formula & symmetry & method & remark & highest zone-center phonon frequency [cm⁻¹] \\
\hline
Mg₃Nb₂O₈ & #12 & MACE-MPA-0+D3(BJ) (machine-learned potential) & without LO-TO splitting & 806 \\